Computed values

Compound & Space group & System & Theory & Result \\
\hline
RhLa$_{2}$SrO$_{6}$ & P2$_{1}$/c & (10$\bar{1}$)-oriented surface, O-terminated, with O, O and La beneath, from the bulk band edges & HSE06 & ionization potential 4.80 eV \\
(0 0 1)-oriented BiAl2Sb surface & I-42d & outermost layer half a layer of Al, subsurface BiSb & r2SCAN+rVV10 & outer atoms move out from slab middle (Al) -1.73 Å \\